We ran r2SCAN+rVV10 on a free-standing (101) film of 8 cation layers cut from polar orthorhombic (Pca21) HfO2 (polar axis c, with 3 H2O taken up on each face per 36 Å² cell) (remark: not checked against measurements; it may have no barrier to the lower form; only metastable) and found that its mean bond length of OH bound to 3 cations (at the polarization's positive face) is 2.27 Å and its mean Bader charge of OH bound to 3 cations (at the polarization's positive face) is -0.69 e.